DFT results

Crystal	Symmetry	System	Theory	Calculated band gap [eV]
NaLiSnF6	P312	-	HSE06	7.75
Cs2Al2P2S	C2/m	+2% biaxial strain in the (001) plane	HSE06	2.58